{"compound": "MgLaIrGe2", "space_group": "I-4m2", "system": "(100) surface, 8.3 Å film", "method": "r2SCAN+SOC", "density of states within about 0.2 eV of the Fermi level [states/eV per atom]": 0.570}
{"compound": "orthorhombic Nb5SnGe2", "space_group": "Fmmm", "system": "W dopant on a Nb site (W_Nb) (site 2 of 3), substitution level 1/20", "method": "HSE", "density of states within about 0.4 eV of the Fermi level [states/eV per atom]": 0.364}
{"compound": "In2Si2O7", "space_group": "C2/m", "system": "W substituting for Si, 16.7% W", "method": "HSE", "calculated widest gap near the Fermi level [eV]": 3.444, "calculated gap between filled and empty levels [eV]": 0.667, "net spin moment of the cell [μB]": 2, "largest spin moment on one atom [μB]": 0.913}
{"compound": "rhombohedral HNiOCl", "space_group": "R3m", "system": "(010) facet, 4.9 Å thick", "method": "r²SCAN", "remark": "doubtful: the result may have an error that comes from the set-up or the analysis", "largest spin moment on one atom [μB]": 1.664}
{"compound": "rhombohedral Ta7Ni6", "space_group": "R-3m", "system": "Nb dopant on a Ta site (Nb_Ta) (15-fold site), substitution level 1/28", "method": "HSE", "substitution energy [eV]": 0.1}
{"compound": "rhombohedral ordered In1.5Ga0.5O3", "space_group": "R-3", "system": "Mg dopant on a Ga site (Mg_Ga) (site 1 of 2), substitution level 1/4", "method": "GGA-PBEsol", "lattice constant a [Å]": 8.958, "lattice constant c [Å]": 10.63, "mean distance from the doped site to its 6 nearest neighbours [Å]": 2.052, "change in volume per atom [%]": 0.542}
{"compound": "orthorhombic BeZn2S3", "space_group": "Imm2", "system": "(010) facet, 5.5 Å thick", "method": "r2SCAN+D3(BJ)-ATM", "surface energy [J/m²]": 0.8}
{"compound": "orthorhombic ScGe3", "space_group": "Cmcm", "method": "GGA-PBEsol", "elastic Debye temperature [K]": 396.7}